Computed values

CsOsF6 (R-3) by r²SCAN => volume 17.8 Å³ per atom
TiMnAlGa (I4/mmm) by r²SCAN => net moment 0.81 μB per atom
HfPd3 (Pm-3m) by r²SCAN => calculated band gap 0.00 eV
In3GaTe2Se2 (R3m), +1.5% [1-100]/[11-20] shear strain by MVS => calculated smallest direct gap 0.891 eV